{"compound": "PdCo2InSb", "space_group": "P3m1", "method": "DFT-r2SCAN", "elastic stiffness constant C33 [GPa]": 240.6, "elastic stiffness constant C44 [GPa]": 53.16, "ν_VRH": 0.324, "longitudinal acoustic velocity (polycrystalline average) [km s⁻¹]": 4.770, "shear sound speed (polycrystalline) [km s⁻¹]": 2.434, "Debye characteristic temperature from elastic data [K]": 321.2}
{"compound": "RuCoNiAl3", "space_group": "P4mm", "method": "DFT-HSE06", "elastic stiffness constant C33 [GPa]": 372.0, "elastic stiffness constant C44 [GPa]": 123.5, "ν_VRH": 0.232, "longitudinal acoustic velocity (polycrystalline average) [km s⁻¹]": 7.270, "shear sound speed (polycrystalline) [km s⁻¹]": 4.294, "Debye characteristic temperature from elastic data [K]": 617.0}
{"compound": "MoCo4Rh2Ga", "space_group": "P4/mmm", "method": "DFT-PBEsol", "elastic stiffness constant C33 [GPa]": 388.8, "elastic stiffness constant C44 [GPa]": 187.3, "highest zone-center phonon frequency of the computed cell [cm-1]": 259.7, "ΔH_mix relative to MoRh6Ga (P4/mmm) and MoCo6Ga (P4/mmm) [meV per atom]": 29.30, "ν_VRH": 0.282, "longitudinal acoustic velocity (polycrystalline average) [km s⁻¹]": 6.418}
{"compound": "Ti5Cu", "space_group": "P4/mmm", "method": "DFT-PBEsol", "elastic stiffness constant C33 [GPa]": 157.3, "elastic stiffness constant C44 [GPa]": 74.91, "direction-averaged Drude plasma frequency [eV]": 3.505, "intraband plasma frequency ω_p (E ∥ ab) [eV]": 3.817, "intraband plasma energy for polarisation parallel to the c axis [eV]": 2.778, "orientation-averaged ρλ product [10⁻¹⁶ Ω m²]": 11.02}